Computed values

Task: estimate the GGA-PBEsol result for In3GaN4 (P3m1) (+0.5% biaxial strain in the (0001) plane).
Answer: strain perpendicular to the (0001) plane -0.347 %

Q: What does GGA-PBEsol give for MgZn3O4 (P3m1) (-3.6% biaxial strain in the (0001) plane) (remark: doubtful: the differences between the cells may be largely numerical noise or rounding)?
A: The conduction-band effective mass is 0.20 m_0.

Q: What does GGA-PBE give for a two-dimensional structure of Re1 S2 Se2 V1 (-0.5% uniaxial strain in its plane, at right angles to a shortest lattice vector)?
A: The E(ε) − E(0) is 0.287 meV atom⁻¹ and the uniaxial stress as force per unit width (positive for tension) is -0.551 N/m.

Q: What does r2SCAN meta-GGA give for orthorhombic Mo1 N2 W1 (Imm2)?
A: The volume per atom is 10.2 Å^3/atom.

Task: estimate the GGA-PBEsol result for trigonal Ge1 Si3 (P3m1) (-1.2% biaxial strain in the (0001) plane) (remark: doubtful: the gap is so narrow that the bands may be inverted).
Answer: hole effective mass (harmonic mean over directions) 0.212 m_0

Q: What does PBE+D3(BJ) give for P2Se3 (R-3m)?
A: The ΔHf is 0.03 eV atom⁻¹.

Q: What does GGA-PBEsol give for monoclinic Co5 Ge2 Si3 (C2/m) (-0.75% biaxial strain in the (001) plane)?
A: The electronic DOS in a window of about ±0.2 eV centered on the Fermi energy is 0.582 states/eV per atom, the spin polarization near the Fermi level is -4.75 %, the maximum local spin moment is 0.545 μ_B, the E(ε) − E(0) is 0.741 meV atom⁻¹ and the mean in-plane stress σ∥ (positive = tensile) is -1.182 GPa.

Task: estimate the GGA-PBE result for monoclinic Al1 As3 In5 N3 (Cm).
Answer: electronic DOS in a window of about ±0.4 eV centered on the Fermi energy 0.068 states/eV per atom